First-principles data

When a surface O atom (bonded to 3 Hf, and to Zr of the adsorbate; 0.5 Å below the adsorbate-free surface's top heavy atom; one of 2 alike) beside the adsorbed product of the step Zr(NMe2)4 → Zr(NMe2)3* + NMe2* on bare, unpassivated (-111) surface of the monoclinic polymorph of HfO2 (coverage 0.76 per nm²) is calculated with r²SCAN+rVV10 (remark: the product may have lower forms), the minimum bond distance r_min(O–Hf) is 2.24 Å, the longest O–Hf bond is 2.36 Å and the r(O_surf–Zr_ads) is 2.31 Å.